{"compound": "gaseous Zr(NMe2)3(SMe)⁻", "system": "doublet, anion of: tris(dimethylamido)(methanethiolato)zirconium", "method": "ωB97X-D3(BJ)", "Hirshfeld spin population on the methanethiolato ligand": 0.12}